Compound & Space group & Case & Theory & Result \\
\hline
ordered Rb$_3$P$_{0.5}$As$_{0.5}$ & P$\bar{6}$m2 & V$_{Rb}^{0}$ (next to 3 As, 1 P and 7 Rb), 24-atom supercell & PBEsol+D3(BJ) & near-Fermi-level density of states (DOS, window half-width ≈ 0.4 eV) 0.368 states/eV per atom \\
ordered In$_{0.4}$Ga$_{0.6}$P & R3m & - & PBEsol & effective mass of electrons 0.11 m_e \\